Simulation summary

- BaHfO2S (P4/mmm), at 3 GPa: DFT-LDA atomic volume 16.9 Å³/atom